Calculated properties

Zn3BeTe4 (#121) / r2SCAN / E_f: -0.53 eV per atom
PdKLiH2 (#107) / PET-OMAD-S (machine-learned potential) / E_f: -0.27 eV per atom
Mg3HgSe2Te2 (P3m1) / PET-OMat-S (machine-learned potential) / E_f: -0.83 eV per atom
Al2MgGeN4 (#121) / PBEsol / E_f: -1.07 eV per atom
Ni2HfB2 (#139) / PBEsol / E_f: -0.71 eV per atom
Cd2MgBeTe4 (#8) / r2SCAN-L / E_f: -0.58 eV per atom
YSc3In2N6 (P3m1) / HSE06 / E_f: -1.23 eV per atom
Ag4AuCu (#12) / LDA / E_f: 0.04 eV per atom
CuRu2W (#63) / HSE06 / E_f: 0.07 eV per atom
Al2In2P3As (#38) / r2SCAN / E_f: -0.53 eV per atom
NiTa (#123) / RPA@r2SCAN / E_f: -0.13 eV per atom
BaGa2As2 (R-3m) / MACE-MPA-0 (machine-learned potential) / E_f: -0.62 eV per atom